{"compound": "KNa2TlBrCl3", "space_group": "Pm, monoclinic", "method": "DFT (PBEsol)", "lowest optical phonon at the zone centre (negative if imaginary) [cm⁻¹]": 46.27}